compound & space group & system & theory & remark & result \\
\hline
hexagonal Ag2InGaO4 & P-6m2 & - & r2SCAN & doubtful & hole effective mass mh* harmonically averaged over directions 1.291 m_0 \\
Ca2PdSe & R-3m & - & PET-OMat-S (machine-learned potential) & - & B0 44 GPa \\
trigonal magnesium orthosilicate & P-3m1 & under uniaxial strain of +2.4% in the [11-20] direction & vdW-DF2 & - & E(ε) − E(0) 2.088 meV/atom; tension-positive uniaxial stress 2.630 GPa \\
tetragonal zinc selenate & I41/a & - & rVV10 & - & lowest optical-branch frequency at the BZ center (negative for an imaginary mode) 67.16 1/cm \\
trigonal Zn4SSeTe2 & P3m1 & - & PBEsol & - & electron band mass 0.10 m_0 \\
orthorhombic SrCaAg2Au2Si4 & C222 & - & PBEsol & - & heat of formation -0.5 eV/atom \\
rhombohedral GeSn2S3Se3 & R3 & - & HISS & - & computed bandgap energy 1.6 eV \\
trigonal In5GaP4Bi2 & P3m1 & - & r2SCAN & - & lowest optical-branch frequency at the BZ center (negative for an imaginary mode) 17.31 1/cm \\
HfTeH2 & R-3m & - & rVV10 & - & lowest optical-branch frequency at the BZ center (negative for an imaginary mode) 35.28 1/cm \\
rhombohedral AgGeP & R3m & - & r2SCAN & - & mean density of states in a window of roughly ±0.2 eV centred on EF 0.276 states/eV per atom; average electron speed at the Fermi level 5.361 10⁵ m/s \\
orthorhombic K2LiI2Br & Immm & - & PBEsol & - & electron band mass 0.33 m_0 \\
orthorhombic Al3B2As5 & Imm2 & (100) in-plane biaxial strain of -1.5% & HSE06 & - & computed bandgap energy 1.3 eV \\